Compound	Symmetry	Method	min. mode Gruneisen parameter at Γ (wavenumbers over 50 cm⁻¹)	−∂ln ω/∂ln V of the highest-frequency phonon at Γ	Pressure coefficient of the highest zone-center phonon frequency [cm⁻¹ per GPa]	Highest Γ-point phonon frequency without LO–TO splitting [1/cm]	Pressure derivative of the highest Raman-active phonon frequency [cm⁻¹ per GPa]	Bulk modulus from hydrostatic compression [GPa]
dilead trioxide (Pb2O3)	P21/c	r2SCAN meta-GGA	-1.41	1.11	8.13	565	8.13	77
Sm3Co2Ge4	C2/m	r2SCAN meta-GGA	0.85	1.69	4.96	269	4.96	91
Sc2Si3	Fdd2	r2SCAN meta-GGA	0.96	1.65	5.92	386	5.92	108
Er2ZnGe3	Pnma	r2SCAN meta-GGA	1.11	1.30	3.92	249	3.92	83